{"compound": "Gd/F co-doped o-Hf₀.₅Zr₀.₅O₂ (nonpolar Pbcn, Gd on 3.12% of cation sites, F on 1.56% of anion sites)", "system": "0 GPa, Zr₁₆Hf₁₅GdO₆₃F quasirandom supercell, single configuration", "method": "PBEsol", "remark": "not checked against measurements", "shortest edge of the pseudocubic cell [Å]": 4.970, "middle edge of the pseudocubic cell [Å]": 5.203, "longest edge of the pseudocubic cell [Å]": 5.684}
{"compound": "polar orthorhombic (Pca21) HfO2 with Ce on 6.25% of the cation sites", "system": "clamped to the polar phase's (111) plane at +2% biaxial strain, in its own lowest orientation, one quasi-random Hf30Ce2O64 cell", "method": "PBEsol", "remark": "not checked against measurements", "shortest edge of the pseudocubic cell [Å]": 5.091, "middle edge of the pseudocubic cell [Å]": 5.105, "longest edge of the pseudocubic cell [Å]": 5.293}
{"compound": "polar Pca2₁ phase of ZrO₂ with 6.25 cat.% Sc and compensating vacancies on 1.56% of O sites", "system": "coherent with the (001) plane of the polar phase at -1% biaxial strain, in its own most stable orientation, one SQS supercell (Zr₃₀Sc₂O₆₃)", "method": "r2SCAN+rVV10", "remark": "not checked against measurements", "shortest edge of the pseudocubic cell [Å]": 5.009, "middle edge of the pseudocubic cell [Å]": 5.127, "longest edge of the pseudocubic cell [Å]": 5.208}
{"compound": "HfO₂ (tetragonal, P42/nmc) with [Zr] = 25% of cation sites and the dopants filling consecutive cation planes normal to the FE-phase a axis one by one", "system": "Hf₂₄Zr₈O₆₄ periodic cell, no epitaxial constraint, relaxed lattice", "method": "r2SCAN", "shortest edge of the pseudocubic cell [Å]": 5.066, "middle edge of the pseudocubic cell [Å]": 5.066, "longest edge of the pseudocubic cell [Å]": 5.207}
{"compound": "t-phase ZrO₂ (P42/nmc) with 12.5% La (cation-site basis) and 3.12% compensating O vacancies (O-site basis)", "system": "coherent with the (111) plane of the polar phase at 0% biaxial strain, in its own most stable orientation, one SQS supercell (Zr₂₈La₄O₆₂)", "method": "PBEsol", "remark": "not checked against measurements; the tetragonal cell is distorted, and is tetragonal only on average", "shortest edge of the pseudocubic cell [Å]": 5.150, "middle edge of the pseudocubic cell [Å]": 5.153, "longest edge of the pseudocubic cell [Å]": 5.205}
{"compound": "monoclinic (P21/c) ZrO2 with Ce on 6.25% of the cation sites", "system": "clamped to the polar phase's (001) plane at -1% biaxial strain, in its own lowest orientation, one quasi-random Zr30Ce2O64 cell", "method": "r2SCAN+rVV10", "remark": "not checked against measurements", "shortest edge of the pseudocubic cell [Å]": 5.037, "middle edge of the pseudocubic cell [Å]": 5.236, "longest edge of the pseudocubic cell [Å]": 5.340}
{"compound": "t-phase (P42/nmc) ZrO₂ with La and Ti dopants on 12.5% and 6.25% of the cation sites and compensating vacancies on 3.12% of the O sublattice", "system": "0 GPa, Zr₂₆La₄Ti₂O₆₂ quasirandom supercell, single configuration", "method": "LDA", "remark": "not checked against measurements; the tetragonal cell is distorted, and is tetragonal only on average", "shortest edge of the pseudocubic cell [Å]": 5.092, "middle edge of the pseudocubic cell [Å]": 5.123, "longest edge of the pseudocubic cell [Å]": 5.135}
{"compound": "ZrO₂, tetragonal, S.G. P42/nmc, 6.25% of cation sites occupied by Ti", "system": "coherent with the (001) plane of the polar phase at -2% biaxial strain, in its own most stable orientation, one SQS supercell (Zr₃₀Ti₂O₆₄)", "method": "PBEsol", "remark": "not checked against measurements", "shortest edge of the pseudocubic cell [Å]": 4.929, "middle edge of the pseudocubic cell [Å]": 5.144, "longest edge of the pseudocubic cell [Å]": 5.225}
{"compound": "ZrO₂ (tetragonal, P42/nmc) with [Si] = 12.5% of cation sites and the dopants filling consecutive cation planes normal to the FE-phase a axis one by one", "system": "Zr₂₈Si₄O₆₄ periodic cell, no epitaxial constraint, relaxed lattice", "method": "r2SCAN+rVV10", "remark": "not checked against measurements; the tetragonal cell is distorted, and is tetragonal only on average", "shortest edge of the pseudocubic cell [Å]": 5.083, "middle edge of the pseudocubic cell [Å]": 5.095, "longest edge of the pseudocubic cell [Å]": 5.153}
{"compound": "Hf₀.₅Zr₀.₅O₂, tetragonal, S.G. P42/nmc, 6.25% of cation sites occupied by Si", "system": "coherent with the (001) plane of the polar phase at +2% biaxial strain, in its own most stable orientation, one SQS supercell (Hf₁₅Zr₁₅Si₂O₆₄)", "method": "r2SCAN+rVV10", "remark": "not checked against measurements; the tetragonal cell is distorted, and is tetragonal only on average", "shortest edge of the pseudocubic cell [Å]": 4.995, "middle edge of the pseudocubic cell [Å]": 5.123, "longest edge of the pseudocubic cell [Å]": 5.400}
{"compound": "antipolar orthorhombic (Pbca) ZrO2 with Si on 6.25% of the cation sites and uncompensated vacancies on 1.56% of the O sites", "system": "stress-free, one quasi-random Zr30Si2O63 cell", "method": "PBEsol", "remark": "not checked against measurements", "shortest edge of the pseudocubic cell [Å]": 5.013, "middle edge of the pseudocubic cell [Å]": 5.076, "longest edge of the pseudocubic cell [Å]": 5.226}
{"compound": "monoclinic (P21/c) HfO2 with uncompensated vacancies on 1.56% of the O sites", "system": "clamped to the polar phase's (001) plane at 0% biaxial strain, in its own lowest orientation, Hf32O63 cell", "method": "LDA", "remark": "not checked against measurements", "shortest edge of the pseudocubic cell [Å]": 4.976, "middle edge of the pseudocubic cell [Å]": 5.181, "longest edge of the pseudocubic cell [Å]": 5.195}
{"compound": "ZrO₂, tetragonal, S.G. P42/nmc, 25% of cation sites occupied by Ce", "system": "0 GPa, Zr₂₄Ce₈O₆₄ quasirandom supercell, single configuration", "method": "r2SCAN", "shortest edge of the pseudocubic cell [Å]": 5.182, "middle edge of the pseudocubic cell [Å]": 5.189, "longest edge of the pseudocubic cell [Å]": 5.294}
{"compound": "HfO₂, tetragonal, S.G. P42/nmc, 6.25% of cation sites occupied by Si", "system": "coherent with the (001) plane of the polar phase at -1% biaxial strain, in its own most stable orientation, one SQS supercell (Hf₃₀Si₂O₆₄)", "method": "LDA", "remark": "not checked against measurements; the tetragonal cell is distorted, and is tetragonal only on average", "shortest edge of the pseudocubic cell [Å]": 4.899, "middle edge of the pseudocubic cell [Å]": 5.025, "longest edge of the pseudocubic cell [Å]": 5.155}
{"compound": "t-phase ZrO₂ (P42/nmc) with 3.12% Mg (cation-site basis) and 1.56% compensating O vacancies (O-site basis)", "system": "coherent with the (111) plane of the polar phase at 0% biaxial strain, in its own most stable orientation, one SQS supercell (Zr₃₁MgO₆₃)", "method": "PBEsol", "remark": "not checked against measurements", "shortest edge of the pseudocubic cell [Å]": 5.071, "middle edge of the pseudocubic cell [Å]": 5.072, "longest edge of the pseudocubic cell [Å]": 5.174}
{"compound": "monoclinic (P21/c) ZrO2 with Sn on 6.25% of the cation sites", "system": "stress-free, one quasi-random Zr30Sn2O64 cell", "method": "LDA", "remark": "not checked against measurements", "shortest edge of the pseudocubic cell [Å]": 5.084, "middle edge of the pseudocubic cell [Å]": 5.176, "longest edge of the pseudocubic cell [Å]": 5.246}